Calculated properties

Within PBEsol, Pd substituting for Rh (site 2 of 2) in La8Rh5Ag (space group I-4) (1 in 10) is found to have a substitution energy E_sub of -0.02 eV.
A Ta_Ti center in Ti-V-W compound TiV5W2 (space group I4/mmm, no. 139) (sublattice concentration 1/4) was studied in rev-vdW-DF2 (remark: doubtful: it includes the strain energy of another functional's geometry), where its substitution energy E_sub equals -0.04 eV.
the Sc-Ni-Pt-Au compound Sc9Ni3PtAu5 (space group Cm, no. 8) (close dopant pair) was studied in HSE06 (remark: doubtful: the cells may differ in a second way, such as a distortion that only some of them made, so their differences needn't come from the stated change), where its average DOS within approximately ±0.4 eV of the Fermi level equals 0.513 states/eV per atom.
the Mg-La-Zn-In compound MgLaZnIn2 (space group I-4m2, no. 119) was studied in PBEsol, where its average DOS within approximately ±0.2 eV of the Fermi level equals 0.283 states/eV per atom, its polycrystalline shear modulus in the Voigt-Reuss-Hill approximation equals 31.96 GPa, its polycrystalline Young's modulus (Hill) equals 81.22 GPa, its elastic stiffness constant C11 equals 89.77 GPa, its elastic stiffness constant C12 equals 44.17 GPa and its elastic stiffness constant C13 equals 41.99 GPa.
Within MACE-MPA-0 (machine-learned potential), the scandium zinc cadmium silicide Sc6Zn2Cd3Si (space group Amm2, no. 38) is found to have a ΔH_f of -0.36 eV per atom.
A (001)-oriented slab of Pt-Cu compound PtCu2 (ca. 11 Å thick, outermost copper exchanged for iron) was studied in r2SCAN, where its net magnetic moment μ equals 0.64 μB/atom.
Within HISS, the (10-10) surface of Cr2Al (space group P-3m1) (3.5 Å film) is found to have a calculated bandgap energy of 0.00 eV.
The (101) surface of FePt2 (space group I41/amd) (7.6 Å film) was studied in r2SCAN, where its net magnetic moment μ equals 1.39 μB/atom.
CrIr3 (space group Pmmn) was studied in r2SCAN, where its average DOS within approximately ±0.4 eV of the Fermi level equals 0.845 states/eV per atom.
Within r²SCAN+SOC, Nb3TiCN3(11-20) surface (space group R3m, no. 160) (film thickness 6.2 Å) is found to have a work function of 3.51 eV.
Within rVV10, a neutral Te_i center in Ti2SbTe2 (space group R-3m, no. 166) (35 atoms/cell) is found to have an average DOS within approximately ±0.4 eV of the Fermi level of 0.808 states/eV per atom.
The (010) surface of gallium vanadium oxide Ga2V2O7 (space group C2/m, no. 12) (film thickness 4.3 Å) was studied in PBEsol+SOC, where its calculated bandgap energy equals 0.00 eV.